{"formula": "V10Ge3Si3", "sg": "Fmm2", "xc": "r²SCAN", "shear modulus [GPa]": 123, "Young's modulus [GPa]": 292}